DFT results

When trigonal TiSn3SSe7 (P3m1) is calculated with r2SCAN+D3(BJ), the conduction-band effective mass is 0.75 m_0. We ran HSE on tetragonal MoNi2Al (P4/mmm) (+4.5% shear strain between [110] and [001]) and found that its density of states within about 0.2 eV of the Fermi energy is 0.597 states/eV per atom, its mean carrier speed at the Fermi energy is 4.511 10⁵ m/s, its energy relative to the unstrained structure is 11.27 meV per atom and its shearing stress is 6.651 GPa. We ran Hartree-Fock on tetragonal MgGeAs2 (I-42d) (at 3 GPa) and found that its mean atomic volume is 24.4 Å³ per atom. We ran GGA-PBEsol on orthorhombic Ge3SeTe2 (Immm) and found that its GH is 46.35 GPa, its Young's modulus E in the Hill approximation is 110.3 GPa, its ν_VRH is 0.189, its longitudinal sound speed in the polycrystalline material is 4.385 km s⁻¹, its transverse acoustic velocity vT in polycrystalline form is 2.715 km s⁻¹ and its Debye temperature derived from elastic moduli is 307.7 K.